Task: estimate the PBEsol result for a (11-20)-oriented surface of rhombohedral Mg3ZnSe4 in No. 166 (3.8 Å film).
Answer: surface energy σ 0.34 J m⁻²